DFT-PBEsol run on HfTaMoPb [C2/m] finished: density = 13.26 g/cm³, energy above competing phases = 80 meV/atom, states at Fermi level = 0.92 per eV per atom
DFT-r2SCAN run on RhIrSb [Pnma], (101) surface (remark: perhaps lowered by a distortion) finished: surface energy = 1.1 J/m2
DFT-r2SCAN run on CaMn₆Sn₆ [P6/mmm] finished: largest atomic moment = 3.77 μB, magnetisation = 0.00 T, size of the spin polarisation at Fermi level = 0.00 %, lead of parallel spins over the best other order = -21 meV per magnetic atom
r²SCAN+rVV10 run on Na₂Th₂Ir₅Si₅ [P4/mmm] finished: net magnetic moment = 0.0 μB/atom
r²SCAN+rVV10 run on Na₂HgSe₂ [C2/m], neutral vacant selenium site (VSe), Se-rich growth conditions finished: formation energy = 1.8 eV
DFT-r2SCAN run on DyUO4 [I41/amd], (112) surface finished: surface energy = 0.8 J/m2
DFT-r2SCAN run on Sr24Si7O36(SeO4) [P2] finished: calculated band gap = 2.9 eV
DFT-r2SCAN run on FeNi₃Pd₂ [C2/m] finished: largest atomic moment = 3.31 μB, magnetisation = 0.94 T, size of the spin polarisation at Fermi level = 66 %, lead of parallel spins over the best other order = 29 meV per magnetic atom